Computed values

With r²SCAN, we obtain for Zr3Ir2PdZnAl2 in No. 38 a L* (CIELAB colour) of 80, a CIELAB a* of -2, a colour coordinate b* of 3 and a C* (CIELAB color) of 4.
With r²SCAN, we obtain for Mo4ZnGeC2 in No. 187 a L* (CIELAB colour) of 78, a CIELAB a* of 0.00, a colour coordinate b* of 2 and a C* (CIELAB color) of 2.